## F7 Pb1 Sb1 (space group P-1)
HSE06+BSE results
E_b (lowest direct exciton): 1.140 eV
refractive index n at 589 nm with electron-hole interaction: 1.781

## Ag1 Co1 Ni1 (space group P3m1)
SevenNet-0 (machine-learned potential) results
Voigt–Reuss–Hill shear modulus: 44.46 GPa
Hill-averaged Young's modulus: 120.4 GPa
C11: 226.7 GPa
C12: 126.2 GPa
C13: 76.96 GPa
C33: 230.1 GPa

## Cu11 Rh1 (space group C2/m)
optPBE-vdW results
N(E) within ~0.4 eV of E_F: 0.399 states/eV per atom

## Cu1 Ni1 Pt10 (space group P2/m)
optB86b-vdW results
remark: doubtful: it includes the strain energy of another functional's geometry
E_form: 0.01 eV atom⁻¹

## NiSe2 (space group P-3m1)
PBEsol+DMFT results
maximum dynamically screened moment of a d shell in the paramagnetic state: 0.073 Bohr magnetons
largest instantaneous d-electron local moment: 1.083 Bohr magnetons
quasiparticle mass enhancement 1/Z: 1.147

## ordered PbSnMg0.5Cd0.5Se3 (space group C2)
hybrid DFT (HSE06) results
theoretical bandgap energy: 0.68 eV

## ilmenite-type ZnTiO3 (space group R-3), +3% biaxial strain in the (0001) plane, other dimensions held
HSE06+BSE results
E_b (lowest direct exciton): 0.452 eV
lowest bright exciton energy: 4.302 eV
refractive index n at 589 nm with electron-hole interaction: 2.417

## Mo2 Se8 Ta1 V1 (space group P3m1), in the VMo2TaS8 lattice
r2SCAN+rVV10 results
mean distance to the closest neighbouring atom: 2.497 Å
average nearest-neighbor distance at the 3-coordinate Se site: 2.497 Å

## In1 Ni1 Sr1 (space group Pnma)
DFT (LDA) results
remark: doubtful: it includes the strain energy of another functional's geometry
E_form: -0.27 eV atom⁻¹

## Fe8 Mn1 Pd4 Pt3 (space group P4mm), in the MnFe8Co3Pd4 lattice
optB88-vdW results
N(E) within ~0.4 eV of E_F: 0.977 states/eV per atom
near-E_F spin polarization: -28.72 %
max. atomic spin moment m_s: 2.742 Bohr magnetons

## Cu8Ge (space group I4/mmm), at 20 GPa
DFT (PBEsol) results
N(E) within ~0.2 eV of E_F: 0.273 states/eV per atom

## Au1 Br3 Fr4 (space group Cmmm)
PET-MAD-S 1.6+D3(BJ) (machine-learned potential) results
remark: doubtful: it relaxed to a cell whose proportions differ from the given one's by over 8%; without LO-TO splitting
maximum zone-center phonon frequency (no LO-TO splitting): 73 cm⁻¹

## Ag1 Cu3 Hf2 S4 Se2 (space group P1)
DFT (r2SCAN) results
hole effective mass (harmonic mean over directions): 0.869 m0

## MgTiCl6 (space group R-3)
DFT (r2SCAN) results
mean atomic volume: 22.7 Å3/atom

## Sr2Ti2Sb2OF2 (space group I4/mmm), +2.25% biaxial strain in the (001) plane, other dimensions held
PBEsol+U results
N(E) within ~0.2 eV of E_F: 0.403 states/eV per atom

## Al1 C6 Zr5 (space group C2/m)
DFT (r2SCAN) results
average nearest-neighbor distance at the 6-coordinate Al site: 2.322 Å